Computed values

HSE predicts that Ag2SnTeSe2 in Cmc21 has a HSE06 birefringence at 248 nm of 0.169 and a 248 nm refractive index calculated with the HSE06 hybrid functional of 2.52.

HSE predicts that NaZn2InTe4 in I-42m has a HSE06 birefringence at 248 nm of 0.351 and a 248 nm refractive index calculated with the HSE06 hybrid functional of 2.79.

HSE predicts that trigonal GaSiO₃ in P3̄1m has a HSE06 birefringence at 248 nm of 0.149 and a 248 nm refractive index calculated with the HSE06 hybrid functional of 1.96.

HSE gives tetragonal Ga₂GeTe in I4̄2d a HSE06 birefringence at 248 nm of 0.182 and a 248 nm refractive index calculated with the HSE06 hybrid functional of 2.50.

HSE predicts that tetragonal Ag₂HgSiTe₄ in I4̄2m has a HSE06 birefringence at 248 nm of 0.052 and a 248 nm refractive index calculated with the HSE06 hybrid functional of 2.33.